monoclinic Cu₂AlGaSeTe₃ (Cm) / BLYP+D3 (remark: doubtful: it includes the strain energy of another functional's geometry) / E_form -0.37 eV atom⁻¹
Pb5CdS6 (P-3m1) / r²SCAN / E_form -0.69 eV atom⁻¹
monoclinic Ca₄Zn₃Cu₃Al₂ (Pm) / PET-MAD-S 1.6 (machine-learned potential) / E_form -0.26 eV atom⁻¹
Pd8ZnIn2 (C2/m) / r²SCAN+SOC (remark: doubtful: it includes the strain energy of another functional's geometry) / E_form -0.43 eV atom⁻¹
Ba6Mg6AsP5H6 (P31m) / mBEEF / E_form -0.93 eV atom⁻¹
monoclinic In₂Hf₂O₇ (C2/m) / LDA (remark: doubtful: it includes the strain energy of another functional's geometry) / E_form -2.76 eV atom⁻¹
TiWN (I41md) / r²SCAN / E_form -0.84 eV atom⁻¹
MgPd2 (Pnma) / r²SCAN / E_form -0.59 eV atom⁻¹